Simulation summary

[PBE0-D3(BJ)//ωB97X-D3(BJ)] gas-phase dissociative electron attachment e⁻ + Bi(NMe2)3 → Bi(NMe2)2 + NMe2⁻ (remark: not checked against measurements): thermochemical reaction threshold ΔE(0 K) = 1.44 eV
[ωB97M-V//ωB97X-D3(BJ)] gas-phase reaction e + SiF2(NCO) → SiF(NCO) + F⁺ + 2e (remark: not checked against measurements): thermochemical reaction threshold ΔE(0 K) = 21.89 eV